At the r2SCAN + spin-orbit coupling level, p-type transport in euclase (BeAlSiO4(OH)) shows a thermopower at 600 K for a doping level of 1e+18 cm⁻³ of 786 uV/K, a thermopower at 600 K for a doping level of 1e+19 cm⁻³ of 588 uV/K, a thermopower at 600 K for a doping level of 1e+20 cm⁻³ of 389 uV/K and a thermopower at 600 K for a doping level of 1e+21 cm⁻³ of 190 uV/K.

According to HSE06 + spin-orbit coupling, p-type transport in (H3O)LiSO4 (Pna2_1, No. 33) (remark: The holes are so heavy that they may hop rather than move in bands, which the calculation assumes) has a thermopower at 600 K for a doping level of 1e+18 cm⁻³ of 831 uV/K, a thermopower at 600 K for a doping level of 1e+19 cm⁻³ of 633 uV/K, a thermopower at 600 K for a doping level of 1e+20 cm⁻³ of 434 uV/K and a thermopower at 600 K for a doping level of 1e+21 cm⁻³ of 236 uV/K.

At the r2SCAN + spin-orbit coupling level, p-type transport in Ba2AgScO4 (P4/mmm, No. 123) shows a thermopower at 600 K for a doping level of 1e+18 cm⁻³ of 723 uV/K, a thermopower at 600 K for a doping level of 1e+19 cm⁻³ of 526 uV/K, a thermopower at 600 K for a doping level of 1e+20 cm⁻³ of 338 uV/K and a thermopower at 600 K for a doping level of 1e+21 cm⁻³ of 188 uV/K.

According to HSE06 + spin-orbit coupling, p-type transport in MgScRhO4 (Imma, No. 74) has a thermopower at 600 K for a doping level of 1e+18 cm⁻³ of 665 uV/K, a thermopower at 600 K for a doping level of 1e+19 cm⁻³ of 467 uV/K, a thermopower at 600 K for a doping level of 1e+20 cm⁻³ of 274 uV/K and a thermopower at 600 K for a doping level of 1e+21 cm⁻³ of 119 uV/K.

According to HSE06 + spin-orbit coupling, p-type transport in alpha-lithium amidoborane (LiBNH5) has a thermopower at 600 K for a doping level of 1e+18 cm⁻³ of 773 uV/K, a thermopower at 600 K for a doping level of 1e+19 cm⁻³ of 575 uV/K, a thermopower at 600 K for a doping level of 1e+20 cm⁻³ of 376 uV/K and a thermopower at 600 K for a doping level of 1e+21 cm⁻³ of 179 uV/K.

According to r2SCAN + spin-orbit coupling, holes in La3InO6 (Cmc21) has a thermopower at 600 K for a doping level of 1e+18 cm⁻³ of 783 uV/K, a thermopower at 600 K for a doping level of 1e+19 cm⁻³ of 585 uV/K, a thermopower at 600 K for a doping level of 1e+20 cm⁻³ of 387 uV/K and a thermopower at 600 K for a doping level of 1e+21 cm⁻³ of 194 uV/K.

According to r2SCAN + spin-orbit coupling, conduction electrons in calcite-type aluminum orthoborate (R-3c, No. 167) has a thermopower at 600 K for a doping level of 1e+18 cm⁻³ of -643 uV/K, a thermopower at 600 K for a doping level of 1e+19 cm⁻³ of -445 uV/K, a thermopower at 600 K for a doping level of 1e+20 cm⁻³ of -252 uV/K and a thermopower at 600 K for a doping level of 1e+21 cm⁻³ of -91 uV/K.

At the HSE06 + spin-orbit coupling level, p-type transport in AgPS (Pnma, No. 62) shows a thermopower at 600 K for a doping level of 1e+18 cm⁻³ of 518 uV/K, a thermopower at 600 K for a doping level of 1e+19 cm⁻³ of 322 uV/K, a thermopower at 600 K for a doping level of 1e+20 cm⁻³ of 147 uV/K and a thermopower at 600 K for a doping level of 1e+21 cm⁻³ of 51 uV/K.

According to r2SCAN + spin-orbit coupling, electrons in BaPdS2 (Cmcm) (remark: The undoped crystal's own electrons and holes change the coefficient by 10 μV/K or more up to 10¹⁹ per cm³ at 600 K and up to 10²⁰ at 900 K, and the second set's often at heavier doping and lower temperature too. Those values hang on the gap, and on giving electrons and holes the same relaxation time. r2SCAN usually makes a gap too narrow. HSE06 gives these bands a gap of 1.19 eV) has a thermopower at 600 K for a doping level of 1e+18 cm⁻³ of -145 uV/K, a thermopower at 600 K for a doping level of 1e+19 cm⁻³ of -266 uV/K, a thermopower at 600 K for a doping level of 1e+20 cm⁻³ of -216 uV/K and a thermopower at 600 K for a doping level of 1e+21 cm⁻³ of -114 uV/K.

According to r2SCAN + spin-orbit coupling, holes in LaGaTiO5 (C2/c) has a thermopower at 600 K for a doping level of 1e+18 cm⁻³ of 784 uV/K, a thermopower at 600 K for a doping level of 1e+19 cm⁻³ of 585 uV/K, a thermopower at 600 K for a doping level of 1e+20 cm⁻³ of 388 uV/K and a thermopower at 600 K for a doping level of 1e+21 cm⁻³ of 196 uV/K.

According to r2SCAN + spin-orbit coupling, p-type transport in RbLiS (P4/nmm, No. 129) has a thermopower at 600 K for a doping level of 1e+18 cm⁻³ of 752 uV/K, a thermopower at 600 K for a doping level of 1e+19 cm⁻³ of 554 uV/K, a thermopower at 600 K for a doping level of 1e+20 cm⁻³ of 360 uV/K and a thermopower at 600 K for a doping level of 1e+21 cm⁻³ of 187 uV/K.

At the r2SCAN + spin-orbit coupling level, p-type transport in LaNbO3(TeO3) (P-1, No. 2) (remark: The holes are so heavy that they may hop rather than move in bands, which the calculation assumes) shows a thermopower at 600 K for a doping level of 1e+18 cm⁻³ of 727 uV/K, a thermopower at 600 K for a doping level of 1e+19 cm⁻³ of 529 uV/K, a thermopower at 600 K for a doping level of 1e+20 cm⁻³ of 330 uV/K and a thermopower at 600 K for a doping level of 1e+21 cm⁻³ of 125 uV/K.

At the r2SCAN + spin-orbit coupling level, holes in Ca2TiO4 (I4/mmm) shows a thermopower at 600 K for a doping level of 1e+18 cm⁻³ of 722 uV/K, a thermopower at 600 K for a doping level of 1e+19 cm⁻³ of 524 uV/K, a thermopower at 600 K for a doping level of 1e+20 cm⁻³ of 328 uV/K and a thermopower at 600 K for a doping level of 1e+21 cm⁻³ of 146 uV/K.

According to HSE06 + spin-orbit coupling, conduction electrons in potassium trichlorocuprate(I) (Pnma, No. 62) has a thermopower at 600 K for a doping level of 1e+18 cm⁻³ of -476 uV/K, a thermopower at 600 K for a doping level of 1e+19 cm⁻³ of -281 uV/K and a thermopower at 600 K for a doping level of 1e+20 cm⁻³ of -116 uV/K.

According to HSE06 + spin-orbit coupling, p-type transport in calcium titanium sulfide (Pnma, No. 62) has a thermopower at 600 K for a doping level of 1e+18 cm⁻³ of 516 uV/K, a thermopower at 600 K for a doping level of 1e+19 cm⁻³ of 324 uV/K, a thermopower at 600 K for a doping level of 1e+20 cm⁻³ of 169 uV/K and a thermopower at 600 K for a doping level of 1e+21 cm⁻³ of 83 uV/K.

According to HSE06 + spin-orbit coupling, p-type transport in SrSe2 (I4/mcm, No. 140) has a thermopower at 600 K for a doping level of 1e+18 cm⁻³ of 517 uV/K, a thermopower at 600 K for a doping level of 1e+19 cm⁻³ of 321 uV/K, a thermopower at 600 K for a doping level of 1e+20 cm⁻³ of 145 uV/K and a thermopower at 600 K for a doping level of 1e+21 cm⁻³ of 50 uV/K.

According to HSE06 + spin-orbit coupling, p-type transport in Cu2WTe4 (I-42m, No. 121) has a thermopower at 600 K for a doping level of 1e+18 cm⁻³ of 570 uV/K, a thermopower at 600 K for a doping level of 1e+19 cm⁻³ of 373 uV/K, a thermopower at 600 K for a doping level of 1e+20 cm⁻³ of 192 uV/K and a thermopower at 600 K for a doping level of 1e+21 cm⁻³ of 70 uV/K.

At the r2SCAN + spin-orbit coupling level, conduction electrons in CrW3O12 (P1, No. 1) shows a thermopower at 600 K for a doping level of 1e+18 cm⁻³ of -809 uV/K, a thermopower at 600 K for a doping level of 1e+19 cm⁻³ of -611 uV/K, a thermopower at 600 K for a doping level of 1e+20 cm⁻³ of -412 uV/K and a thermopower at 600 K for a doping level of 1e+21 cm⁻³ of -214 uV/K.

At the HSE06 + spin-orbit coupling level, p-type transport in Y3BiO7 (Cmcm, No. 63) shows a thermopower at 600 K for a doping level of 1e+18 cm⁻³ of 684 uV/K, a thermopower at 600 K for a doping level of 1e+19 cm⁻³ of 486 uV/K, a thermopower at 600 K for a doping level of 1e+20 cm⁻³ of 292 uV/K and a thermopower at 600 K for a doping level of 1e+21 cm⁻³ of 121 uV/K.

At the r2SCAN + spin-orbit coupling level, conduction electrons in half-Heusler ThPtSn (remark: The undoped crystal's own electrons and holes change the coefficient by 10 μV/K or more up to 10¹⁸ per cm³ at 600 K and up to 10¹⁹ at 900 K, and the second set's often at heavier doping and lower temperature too. Those values hang on the gap, and on giving electrons and holes the same relaxation time. HSE06 gives these bands a gap of 0.95 eV) shows a thermopower at 600 K for a doping level of 1e+18 cm⁻³ of -647 uV/K, a thermopower at 600 K for a doping level of 1e+19 cm⁻³ of -488 uV/K, a thermopower at 600 K for a doping level of 1e+20 cm⁻³ of -296 uV/K and a thermopower at 600 K for a doping level of 1e+21 cm⁻³ of -140 uV/K.

According to HSE06 + spin-orbit coupling, p-type transport in Sr3GaN3 (P6_3/m, No. 176) has a thermopower at 600 K for a doping level of 1e+18 cm⁻³ of 762 uV/K, a thermopower at 600 K for a doping level of 1e+19 cm⁻³ of 563 uV/K, a thermopower at 600 K for a doping level of 1e+20 cm⁻³ of 366 uV/K and a thermopower at 600 K for a doping level of 1e+21 cm⁻³ of 173 uV/K.

At the r2SCAN + spin-orbit coupling level, p-type transport in BaLa2ZnO5 (I4/mcm, No. 140) shows a thermopower at 600 K for a doping level of 1e+18 cm⁻³ of 686 uV/K, a thermopower at 600 K for a doping level of 1e+19 cm⁻³ of 489 uV/K, a thermopower at 600 K for a doping level of 1e+20 cm⁻³ of 297 uV/K and a thermopower at 600 K for a doping level of 1e+21 cm⁻³ of 133 uV/K.

According to HSE06 + spin-orbit coupling, holes in Sc2(CN2)3 (C2/m) has a thermopower at 600 K for a doping level of 1e+18 cm⁻³ of 667 uV/K, a thermopower at 600 K for a doping level of 1e+19 cm⁻³ of 469 uV/K, a thermopower at 600 K for a doping level of 1e+20 cm⁻³ of 273 uV/K and a thermopower at 600 K for a doping level of 1e+21 cm⁻³ of 96 uV/K.

At the HSE06 + spin-orbit coupling level, conduction electrons in YCuSnSe2S (Cmcm, No. 63) shows a thermopower at 600 K for a doping level of 1e+18 cm⁻³ of -706 uV/K, a thermopower at 600 K for a doping level of 1e+19 cm⁻³ of -508 uV/K, a thermopower at 600 K for a doping level of 1e+20 cm⁻³ of -311 uV/K and a thermopower at 600 K for a doping level of 1e+21 cm⁻³ of -125 uV/K.